First-principles data

formula  symmetry  case  method  remark  result
α-cristobalite SiO2(101) with 4.9 Q³ silanols/nm²  -  O atom (in C6H17HfN2O2; bonded to O and Hf) of the adsorbed product of the step O-Hf(NEtMe)3* + H2O2 → O-Hf(NEtMe)2(OOH)* + HNEtMe (earlier: Hf(NEtMe)4 binds at O-H and loses NEtMe as HNEtMe), coverage 0.61 per nm²  r2SCAN on r2SCAN+rVV10 geometries  the product may have lower forms  ground-state Bader charge of O -0.60 e
InGaZnO4 (amorphous, quench rate = 270 K/ps)  -  O atom (neighbours Ga at 1.89 Å (which has 4 O), Zn at 2.06 Å (4 O), In at 2.27 Å (4 O), In at 2.45 Å (5 O); 2.45 Å from the defect) at an O vacancy (charge +1; the missing O was bonded to 3 In and 1 Ga; nearest metals In at 1.5 Å, In at 2.1 Å, In at 2.4 Å, Ga at 2.8 Å and In at 3.6 Å)  DFT (r2SCAN)  not checked against measurements; a learned potential made the glass; this form is never the stable one in HSE06  ¹⁷O isotropic hfcc -57.1 MHz; smallest-magnitude ¹⁷O A-tensor principal component -50.7 MHz; principal ¹⁷O hyperfine coupling constant of intermediate magnitude -50.8 MHz; ¹⁷O hyperfine tensor eigenvalue of greatest magnitude -69.9 MHz
monoclinic hafnium(IV) oxide  #14  F_O, charge 0, spin 1/2, on the O site with 3 Hf at a mean 2.08 Å, about C1 symmetry, nucleus: Hf with 7 O at 2.04 to 2.26 Å, 5.66 Å from the atom with the most spin  PBEsol on HSE06 geometries  hardly checked against measurements for such a metal; the orbital term is left out, and may be large; the isotropic part lacks core polarization  Hf-177 isotropic HFCC 18.1 MHz; ¹⁷⁷Hf dipolar HFC A_dip (A∥ = A_iso + 2A_dip) -0.53 MHz
diamond cubic elemental silicon  -  Re_i, net spin 0 μB at charge +1 and 1 μB at charge 0  DD-r2SCAN  such values missed their lab check  vertical PL energy, conduction band electron captured by the defect at q = +1 0.41 eV; optical ionization energy (vertical) for electron detrapping from charge 0 0.46 eV; vertical emission energy for recombination of a valence band hole with the defect in charge state 0 0.69 eV; vertical photoionisation energy for hole release from charge state +1 0.73 eV
Ru(0001) (clean surface)  -  Cl atom (bonded to 3 Ru of the surface) of the adsorbed product of the step BCl3 → BCl2* + Cl*, coverage 0.99 per nm²  RPBE ΔSCF on r2SCAN+rVV10 geometries  not checked against measurements; the product may have lower forms  ΔBE(Cl 2p3/2) vs. Cl bonded to B in BCl3(g) (adsorbate-free surface work function Φ added) -2.86 eV